DFT results

Calculations on Nb$_3$HfO$_8$ [C222, No. 21] with BLYP (remark: doubtful) yield a near-Fermi-level density of states (DOS, window half-width ≈ 0.4 eV) of 0.397 states/eV per atom.
Calculations on SrSiP [R3] (on the lattice of SrSiAs) with DFT (PBEsol) (remark: doubtful: the average over energy may be far from the value at the Fermi level itself, and can even change the other way) yield a near-Fermi-level density of states (DOS, window half-width ≈ 0.4 eV) of 0.395 states/eV per atom.
With DFT (PBEsol), we obtain for LaMg$_2$ [P6$_3$/mmc, No. 194] (constrained to the CaMg$_2$ lattice) a near-Fermi-level density of states (DOS, window half-width ≈ 0.4 eV) of 1.105 states/eV per atom.
Calculations on Ce [Fm$\bar{3}$m, No. 225] (starting from the C2/m structure) with DFT-LDA yield a near-Fermi-level density of states (DOS, window half-width ≈ 0.4 eV) of 2.619 states/eV per atom and a structural energy difference ΔE relative to the fcc phase of 4.23 meV atom⁻¹.
Calculations on TaNbSe$_5$ [Cmcm, No. 63] with vdW-DF-cx yield a near-Fermi-level density of states (DOS, window half-width ≈ 0.4 eV) of 0.506 states/eV per atom.
Calculations on ordered Ta$_{1.6}$Nb$_{0.4}$C [C2/m, No. 12] (+4.5% [100] uniaxial strain) with revPBE yield a near-Fermi-level density of states (DOS, window half-width ≈ 0.4 eV) of 0.356 states/eV per atom.
With r2SCAN meta-GGA, we obtain for Ni$_5$Cu$_3$Al$_4$ [P3m1, No. 156] (external pressure of 20 GPa) a near-Fermi-level density of states (DOS, window half-width ≈ 0.4 eV) of 0.428 states/eV per atom.
Calculations on ordered TiSi$_{0.5}$Ge$_{0.5}$ [P2$_1$/m, No. 11] (-0.5% equibiaxial strain in (001)) with DFT (PBEsol) yield a near-Fermi-level density of states (DOS, window half-width ≈ 0.4 eV) of 0.450 states/eV per atom, a strain energy per atom of 0.579 meV atom⁻¹ and a mean in-plane normal stress in the tension-positive convention of -1.316 GPa.
With DFT (PBEsol), we obtain for PdCoSi [Pm, No. 6] (remark: doubtful) a near-Fermi-level density of states (DOS, window half-width ≈ 0.4 eV) of 0.682 states/eV per atom.
Calculations on SnSi2 [P3m1] with MS2 yield a near-Fermi-level density of states (DOS, window half-width ≈ 0.4 eV) of 0.056 states/eV per atom.
Calculations on FeP [Pnma, No. 62] (constrained to the FeAs lattice) with rSCAN yield a near-Fermi-level density of states (DOS, window half-width ≈ 0.4 eV) of 0.241 states/eV per atom and a maximum spin magnetic moment on a single atom of 1.793 Bohr magnetons. Experiment gives unstrained FeP (MnP type, Pnma) an ordered moment of 0.41 μB (for Fe, double helix).
Calculations on VPt$_3$Se$_8$ [P$\bar{3}$m1, No. 164] (+2% axial strain along [1$\bar{1}$00] at fixed cross-section) with PBE+D3(BJ) yield a near-Fermi-level density of states (DOS, window half-width ≈ 0.4 eV) of 0.388 states/eV per atom, a spin polarization around the Fermi energy of 43.47 %, a maximum spin magnetic moment on a single atom of 1.596 Bohr magnetons, a strain energy per atom of 3.338 meV atom⁻¹ and a uniaxial normal stress (compression negative) of 2.862 GPa.
With rSCAN, we obtain for Hf$_2$Ti$_5$N$_7$ [Immm, No. 71] a near-Fermi-level density of states (DOS, window half-width ≈ 0.4 eV) of 0.374 states/eV per atom.
Calculations on alpha-MoGe$_2$ with r2SCAN+rVV10 yield a near-Fermi-level density of states (DOS, window half-width ≈ 0.4 eV) of 0.122 states/eV per atom.
Calculations on Al3B4N6P [Imm2] with RPBE yield a near-Fermi-level density of states (DOS, window half-width ≈ 0.4 eV) of 0.075 states/eV per atom.
With DFT (PBE), we obtain for RuV$_2$WO$_{10}$ [Pmn2$_1$, No. 31] (+1% equibiaxial strain in (001)) (remark: doubtful: the average over energy may be far from the value at the Fermi level itself, and can even change the other way) a near-Fermi-level density of states (DOS, window half-width ≈ 0.4 eV) of 0.284 states/eV per atom.